* Sr2H3I (P-3m1), -1% uniaxial strain along [1-100]: r²SCAN directional harmonic mean hole mass ⟨1/m<sub>h</sub>*⟩⁻¹ 0.373 m_0
* Ge<sub>3</sub>SiO<sub>8</sub> (C2), +1% biaxial strain in the (001) plane: GLLB-SC directional harmonic mean hole mass ⟨1/m<sub>h</sub>*⟩⁻¹ 3.363 m_0
* lithium hydroxide (P4/nmm), +2% biaxial strain in the (001) plane: LDA directional harmonic mean hole mass ⟨1/m<sub>h</sub>*⟩⁻¹ 1.691 m_0, E(ε) − E(0) 1.553 meV/atom, average in-plane normal stress (+ tensile, − compressive) 1.579 GPa
* 27R-SiC (R3m): LDA directional harmonic mean hole mass ⟨1/m<sub>h</sub>*⟩⁻¹ 0.645 m_0; vs measured: SiC (6H, P63mc): hole mass = 1 m_e
* rock salt silver chloride (Fm-3m): r2SCAN+D3(BJ) directional harmonic mean hole mass ⟨1/m<sub>h</sub>*⟩⁻¹ 0.692 m_0
* YScN2 (P4/mmm): r²SCAN directional harmonic mean hole mass ⟨1/m<sub>h</sub>*⟩⁻¹ 0.360 m_0
* ZnSn3O4, sheet: PBEsol+U directional harmonic mean hole mass ⟨1/m<sub>h</sub>*⟩⁻¹ 4.906 m_0
* MgCd4Zn3O8 (Pm): GGA-PBEsol (remark: doubtful: the gap is so narrow that the bands may be inverted) directional harmonic mean hole mass ⟨1/m<sub>h</sub>*⟩⁻¹ 0.198 m_0
* W<sub>3</sub>MoS<sub>6</sub>Se<sub>2</sub> (Imm2), +2% biaxial strain in the (010) plane, other dimensions held: LDA directional harmonic mean hole mass ⟨1/m<sub>h</sub>*⟩⁻¹ 0.649 m_0, E(ε) − E(0) 12.85 meV/atom, average in-plane normal stress (+ tensile, − compressive) 5.589 GPa
* Y<sub>2</sub>Pd<sub>2</sub>BiSb (R3m), on the lattice of Y2Ni2BiSb: GGA-PBEsol (remark: doubtful: the gap is so narrow that the bands may be inverted) directional harmonic mean hole mass ⟨1/m<sub>h</sub>*⟩⁻¹ 0.208 m_0
* SnSiO<sub>4</sub> (Fmmm): GGA-PBE (remark: doubtful) directional harmonic mean hole mass ⟨1/m<sub>h</sub>*⟩⁻¹ 1.570 m_0
* In4AlP5 (R3m), -2% uniaxial strain along [0001]: r2SCAN+rVV10 directional harmonic mean hole mass ⟨1/m<sub>h</sub>*⟩⁻¹ 0.230 m_0
* HfCSi<sub>4</sub>N<sub>8</sub> (Pm): GFN1-xTB (tight binding) directional harmonic mean hole mass ⟨1/m<sub>h</sub>*⟩⁻¹ 2.220 m_0
* CaIn2Se4 (I-42m): LAK directional harmonic mean hole mass ⟨1/m<sub>h</sub>*⟩⁻¹ 1.504 m_0
* Mg<sub>2</sub>Zn<sub>3</sub>O<sub>5</sub> (Cm): PBEsol+D3(BJ) directional harmonic mean hole mass ⟨1/m<sub>h</sub>*⟩⁻¹ 0.776 m_0
* gadolinium scandate (P3m1): GGA-PBE directional harmonic mean hole mass ⟨1/m<sub>h</sub>*⟩⁻¹ 0.984 m_0, largest atomic spin magnetic moment 6.761 μB
* BaPb<sub>2</sub>Sn<sub>3</sub>O<sub>9</sub> (P4/mmm), +3% biaxial strain in the (001) plane: GGA-PBE (remark: doubtful) directional harmonic mean hole mass ⟨1/m<sub>h</sub>*⟩⁻¹ 1.711 m_0, E(ε) − E(0) 19.97 meV/atom
* β-germanium nitride: GGA-PBEsol directional harmonic mean hole mass ⟨1/m<sub>h</sub>*⟩⁻¹ 5.099 m_0
* TiSiC<sub>2</sub> (P3m1): r²SCAN directional harmonic mean hole mass ⟨1/m<sub>h</sub>*⟩⁻¹ 1.603 m_0
* cubic perovskite cesium cadmium fluoride, +3.6% uniaxial strain along [001]: GGA-PBE (remark: doubtful) directional harmonic mean hole mass ⟨1/m<sub>h</sub>*⟩⁻¹ 1.091 m_0
* SiO2 (C2/c), -1.6% biaxial strain in the (010) plane: AM05 (remark: doubtful) directional harmonic mean hole mass ⟨1/m<sub>h</sub>*⟩⁻¹ 2.323 m_0
* H4CoO2BrCl (Cm): MS2 (remark: doubtful) directional harmonic mean hole mass ⟨1/m<sub>h</sub>*⟩⁻¹ 1.830 m_0
* Sn<sub>3</sub>SiC<sub>4</sub> (P-43m), +1% biaxial strain in the (001) plane: GGA-PBE directional harmonic mean hole mass ⟨1/m<sub>h</sub>*⟩⁻¹ 0.505 m_0
* rorisite (CaFCl): LDA (remark: doubtful) directional harmonic mean hole mass ⟨1/m<sub>h</sub>*⟩⁻¹ 5.646 m_0